NbWSe$_{2}$Te$_{2}$ in P3m1 (ε$_{biax}$ = +1% in the (0001) plane, all other strains zero) was studied in rev-vdW-DF2, where its total energy per atom referenced to zero strain equals 2.282 meV atom⁻¹ and its mean biaxial stress (tension positive) equals 1.628 GPa.

Within PET-OMat-S (machine-learned potential), Cs3SO4H in P-43m (+1% uniaxial strain along [111]) is found to have a total energy per atom referenced to zero strain of 0.236 meV atom⁻¹ and a σ$_{uniaxial}$ (tensile > 0) of 0.301 GPa.

cesium silver iodide (Cs$_{3}$Ag$_{2}$I) in P4/mmm (uniaxially strained by +3% along [100]) was studied in MACE-MPA-0 (machine-learned potential), where its total energy per atom referenced to zero strain equals 2.101 meV atom⁻¹ and its σ$_{uniaxial}$ (tensile > 0) equals 0.467 GPa.

Within r²SCAN, Mo3RuIrPt in Amm2 (+2.4% uniaxial strain along [001]) (remark: doubtful) is found to have a total energy per atom referenced to zero strain of 8.275 meV atom⁻¹.

Within PET-OMAD-S (machine-learned potential), orthorhombic perovskite SZO in Pnma (uniaxially strained by -1.2% along [100]) is found to have a total energy per atom referenced to zero strain of 1.237 meV atom⁻¹ and a σ$_{uniaxial}$ (tensile > 0) of -2.406 GPa.

ordered MnSe$_{0.5}$Te$_{0.5}$ in Pmmn (ε$_{biax}$ = +3% in the (001) plane, all other strains zero) was studied in PET-OMat-S (machine-learned potential) (remark: not the ground state), where its total energy per atom referenced to zero strain equals 11.57 meV atom⁻¹ and its mean biaxial stress (tension positive) equals 2.722 GPa.

Within PET-MAD-S 1.6 (machine-learned potential), Al5Ga3N8 in C222 (+0.75% uniaxial strain along [100]) is found to have a total energy per atom referenced to zero strain of 0.684 meV atom⁻¹ and a σ$_{uniaxial}$ (tensile > 0) of 3.374 GPa.

Within PET-OMat-S (machine-learned potential), the Ir-Co-Al compound IrCoAl$_{2}$ in P4/mmm (+3% isotropic strain within the (001) plane) is found to have a total energy per atom referenced to zero strain of 24.57 meV atom⁻¹ and a mean biaxial stress (tension positive) of 9.999 GPa.

Within rev-vdW-DF2, SeO$_{2}$ (selenium(IV) oxide) in P2$_{1}$2$_{1}$2$_{1}$ (shear strain of +2.4% between the [100] and [001] directions) is found to have a total energy per atom referenced to zero strain of 0.462 meV atom⁻¹ and a shear stress σ$_{s}$ of 0.420 GPa.

Within MACE-MPA-0 (machine-learned potential), A-type plutonium(III) oxide (uniaxially strained by +1.2% along [11$\bar{2}$0]) is found to have a total energy per atom referenced to zero strain of 0.537 meV atom⁻¹ and a σ$_{uniaxial}$ (tensile > 0) of 0.980 GPa.

ordered RbTe$_{0.5}$Se$_{0.5}$S$_{2}$ in P1 (uniaxially strained by +1.2% along [001]) was studied in r²SCAN, where its total energy per atom referenced to zero strain equals 0.179 meV atom⁻¹ and its σ$_{uniaxial}$ (tensile > 0) equals 0.150 GPa.

lanthanum niobium oxide (La$_{3}$NbO$_{7}$) in Cmcm (shear strain of +3.6% between the [001] and [100] directions) was studied in r²SCAN, where its total energy per atom referenced to zero strain equals 5.501 meV atom⁻¹ and its shear stress σ$_{s}$ equals 3.261 GPa.